{"formula": "Y5P4Sb", "sg": "R-3m", "xc": "revTPSS", "DOS near EF (about ±0.2 eV) [states/eV per atom]": 0.161}
{"formula": "Ag5Mn2Sb", "sg": "I4/mmm", "case": "on the lattice of Pd5Mn2Sb", "xc": "r2SCAN+rVV10", "DOS near EF (about ±0.2 eV) [states/eV per atom]": 0.406, "maximum site-projected spin moment [μB]": 4.144}